| Formula | Space group | System | lab value | Method | Result |
|---|---|---|---|---|---|
| A15 Mo3Ge | Pm-3n | - | - | SCAN | density of electronic states g(E) within roughly 0.4 eV on either side of the Fermi level 0.473 states/eV per atom |
| A15 V₃Ga | Pm-3n | ε_biax = +3% in the (001) plane, all other strains zero | unstrained V3Ga (β, Cr3Si type, Pm-3n): band gap 0 eV (a metal, no gap) | PBEsol | calculated electronic band gap 0.00 eV |